First-principles data

Task: estimate the LAK on r2SCAN geometries result for an O atom (bonded to 1 In, 2 Ga and 1 Zn; 3.50 Å from the defect) at interstitial H (charge -1; as a hydroxyl; nearest metals Ga at 2.3 Å, Zn at 2.5 Å, Zn at 2.6 Å, In at 3.0 Å and Zn at 3.1 Å) in amorphous InGaZnO4 cooled from the melt at 3 K/ps (remark: such values missed their lab check; a learned potential made the glass; it may ionize in a larger cell; metals trap two of the electrons, and in HSE06 such forms are almost never as stable as charge +1; the sign means little, as η is near 1).
Answer: quadrupole coupling C_Q of ¹⁷O -3.64 MHz

Task: estimate the r2SCAN result for an O atom (bonded to 1 In and 3 Zn; 3.51 Å from the defect) at an O vacancy (charge +2; the missing O was bonded to 3 In; nearest metals In at 2.1 Å, In at 2.3 Å, In at 2.9 Å, Zn at 2.9 Å and Zn at 3.1 Å) in amorphous In-Zn-O with In:Zn = 1:5 (remark: such values missed their lab check; a learned potential made the glass; includes a lasting rearrangement of the glass).
Answer: quadrupole coupling C_Q of ¹⁷O 1.71 MHz and field-gradient asymmetry η 0.44

Task: estimate the LAK on r2SCAN geometries result for an O atom (bonded to 2 In and 3 Zn at 1.96 to 2.45 Å) in amorphous In-Zn-O with In:Zn = 1:1 (defect-free, quenched sample 1) (remark: such values missed their lab check; a learned potential made the glass).
Answer: quadrupole coupling C_Q of ¹⁷O 1.23 MHz

Task: estimate the LAK on r2SCAN geometries result for an O atom (neighbours Ga at 1.86 Å (which has 4 O), Ga at 1.87 Å (4 O), Zn at 1.97 Å (4 O); 2.23 Å from the defect) at an O vacancy (charge +2; the missing O was bonded to 2 Ga and 1 Zn; nearest metals Ga at 2.0 Å, Zn at 2.4 Å, Ga at 2.9 Å, Ga at 3.0 Å and Ga at 3.1 Å) in amorphous Ga-Zn-O with Ga:Zn = 5:1 (remark: such values missed their lab check; a learned potential made the glass; includes a lasting rearrangement of the glass).
Answer: quadrupole coupling C_Q of ¹⁷O 5.63 MHz and field-gradient asymmetry η 0.17